First-principles data

AMSET without the carriers' screening of phonons (r2SCAN's bands fitted to HSE06's, with spin-orbit coupling) run on MgSiTe₄Tl₂ [I4̄2m] finished: AMSET-calculated hole mobility μ_h at 900 K = 3 cm²/(V s), AMSET-calculated p-type power factor maximized over carrier concentration at 900 K = 3.8 μW/(cm K²), AMSET thermopower at 900 K for 10¹⁹ cm⁻³ hole doping = 441 uV/K, maximum p-type thermoelectric figure of merit at 900 K (assumed κ_L) = 0.28, hole drift mobility along the second-best axis at T = 900 K from AMSET = 4 cm²/(V s), inverse hole lifetime due to polar phonons in the impurity-free crystal at 900 K = 595.9 per ps
AMSET without the carriers' screening of phonons (r2SCAN's bands fitted to HSE06's, with spin-orbit coupling) run on Mg₃NSb [Pm3̄m] finished: AMSET-calculated hole mobility μ_h at 900 K = 20 cm²/(V s), AMSET-calculated p-type power factor maximized over carrier concentration at 900 K = 12.7 μW/(cm K²), AMSET thermopower at 900 K for 10¹⁹ cm⁻³ hole doping = 381 uV/K, maximum p-type thermoelectric figure of merit at 900 K (assumed κ_L) = 0.67, hole drift mobility along the second-best axis at T = 900 K from AMSET = 20 cm²/(V s), inverse hole lifetime due to polar phonons in the impurity-free crystal at 900 K = 187.4 per ps
AMSET without the carriers' screening of phonons (r2SCAN's bands fitted to HSE06's, with spin-orbit coupling) run on scheelite-type barium tungstate finished: AMSET-calculated hole mobility μ_h at 900 K = 0.0 cm²/(V s), AMSET-calculated p-type power factor maximized over carrier concentration at 900 K = 1.2 μW/(cm K²), AMSET thermopower at 900 K for 10¹⁹ cm⁻³ hole doping = 663 uV/K, maximum p-type thermoelectric figure of merit at 900 K (assumed κ_L) = 0.10, hole drift mobility along the second-best axis at T = 900 K from AMSET = 0.0 cm²/(V s), inverse hole lifetime due to polar phonons in the impurity-free crystal at 900 K = 1584.6 per ps
AMSET without the carriers' screening of phonons (r2SCAN's bands fitted to HSE06's, with spin-orbit coupling) run on InS₃Sb [Pnma] finished: AMSET-calculated hole mobility μ_h at 900 K = 1 cm²/(V s), AMSET-calculated p-type power factor maximized over carrier concentration at 900 K = 7.1 μW/(cm K²), AMSET thermopower at 900 K for 10¹⁹ cm⁻³ hole doping = 586 uV/K, maximum p-type thermoelectric figure of merit at 900 K (assumed κ_L) = 0.52, hole drift mobility along the second-best axis at T = 900 K from AMSET = 2 cm²/(V s), inverse hole lifetime due to polar phonons in the impurity-free crystal at 900 K = 678.6 per ps
AMSET without the carriers' screening of phonons (r2SCAN's bands fitted to HSE06's, with spin-orbit coupling) run on AsBeNa [P6₃/mmc] finished: AMSET-calculated hole mobility μ_h at 900 K = 13 cm²/(V s), AMSET-calculated p-type power factor maximized over carrier concentration at 900 K = 25.6 μW/(cm K²), AMSET thermopower at 900 K for 10¹⁹ cm⁻³ hole doping = 452 uV/K, maximum p-type thermoelectric figure of merit at 900 K (assumed κ_L) = 0.84, hole drift mobility along the second-best axis at T = 900 K from AMSET = 19 cm²/(V s), inverse hole lifetime due to polar phonons in the impurity-free crystal at 900 K = 228.3 per ps
AMSET without the carriers' screening of phonons (r2SCAN's bands fitted to HSE06's, with spin-orbit coupling) run on rutile germanium dioxide finished: AMSET-calculated hole mobility μ_h at 900 K = 2 cm²/(V s), AMSET-calculated p-type power factor maximized over carrier concentration at 900 K = 2.4 μW/(cm K²), AMSET thermopower at 900 K for 10¹⁹ cm⁻³ hole doping = 443 uV/K, maximum p-type thermoelectric figure of merit at 900 K (assumed κ_L) = 0.18, hole drift mobility along the second-best axis at T = 900 K from AMSET = 2 cm²/(V s), inverse hole lifetime due to polar phonons in the impurity-free crystal at 900 K = 614.5 per ps
AMSET without the carriers' screening of phonons (r2SCAN's bands fitted to HSE06's, with spin-orbit coupling) run on NaMgBO3 [C2/c] finished: AMSET-calculated hole mobility μ_h at 900 K = 1 cm²/(V s), AMSET-calculated p-type power factor maximized over carrier concentration at 900 K = 2.5 μW/(cm K²), AMSET thermopower at 900 K for 10¹⁹ cm⁻³ hole doping = 557 uV/K, maximum p-type thermoelectric figure of merit at 900 K (assumed κ_L) = 0.21, hole drift mobility along the second-best axis at T = 900 K from AMSET = 1 cm²/(V s), inverse hole lifetime due to polar phonons in the impurity-free crystal at 900 K = 1430.9 per ps
AMSET without the carriers' screening of phonons (r2SCAN's bands fitted to HSE06's, with spin-orbit coupling) run on AgInS₄Zn₂ [I4̄], temperature: 900, bands: hse06, carriers: holes, doping: 19 finished: AMSET-calculated hole mobility μ_h at 900 K = 4 cm²/(V s), hole drift mobility along the second-best axis at T = 900 K from AMSET = 4 cm²/(V s), relative contribution of polar optical phonons to hole scattering in the pure crystal at 900 K = 93 %, inverse hole lifetime due to polar phonons in the impurity-free crystal at 900 K = 356.0 per ps, μ_h (p = 10¹⁹ cm⁻³, 900 K, AMSET) = 4 cm²/(V s), σ (p = 10¹⁹ cm⁻³, 900 K, AMSET) = 6 S/cm